We ran AM05 on a Zr substitutional on La in BLaNPt (space group P4/nmm) (1 out of 8) and found that its average DOS within approximately ±0.4 eV of the Fermi level is 0.320 states/eV per atom. When intermetallic WPd12In3 (space group P4/mmm) is calculated with rMS-RPBEl, the average DOS within approximately ±0.4 eV of the Fermi level is 0.532 states/eV per atom. When a neutral vacant Zr site in intermetallic ZrVRh6 (space group P4/mmm) (32-site supercell) is calculated with r²SCAN, the mean radial displacement of the defect's first coordination shell (positive outward) is -0.057 angstrom and the largest atomic shift in the host crystal is 0.121 angstrom. We ran PBEsol on Br3Cl3K2S (space group Fmm2) and found that its average volume per atom is 27 Å³/atom. We ran MS2 on AlBaGaO7Sb2 (space group R3) (remark: doubtful: it includes the strain energy of another functional's geometry) and found that its enthalpy of mixing ΔH_mix from the R32 end members BaSb2Al2O7 and BaSb2Ga2O7 is 0.137 meV/atom. When a neutral vacant Ba site (site 2 of 2) in Ba3ScNb2O9 (barium scandium niobium oxide) (space group P-3m1) (45 atoms per supercell, pure elements as reference) is calculated with MS-PBEl (remark: doubtful: it includes the strain energy of another functional's geometry), the defect formation enthalpy ΔHf is 2.4 eV. When the (11-20) surface of CaAg2Se2 (calcium silver selenide) (space group P-3m1) (8.6 Å slab) is calculated with r²SCAN, the calculated minimum vertical band gap is 1.247 eV. We ran PET-MAD-S 1.6 (machine-learned potential) on Y4Ir2Pd (space group R-3m) and found that its isotropic shear modulus μ (Hill approximation) is 28.97 GPa, its aggregate Young's modulus Y (VRH) is 77.75 GPa, its C11 is 118.0 GPa, its C12 is 62.31 GPa, its C13 is 68.20 GPa and its C33 is 103.9 GPa. When ordered FrBr0.4I0.6 (space group C2/m) is calculated with PBEsol, the formation energy per atom is -1.7 eV/atom. We ran PBEsol on AsSn2Te (space group R3m) and found that its Debye characteristic temperature from elastic data is 185.8 K. We ran r²SCAN on NaLiCuAs (space group Ama2) and found that its average volume per atom is 19 Å³/atom. When the (100) surface of intermetallic Ca2In3 (space group Fdd2) (8.1 Å slab) is calculated with r2SCAN+rVV10+SOC, the average DOS within approximately ±0.2 eV of the Fermi level is 0.537 states/eV per atom.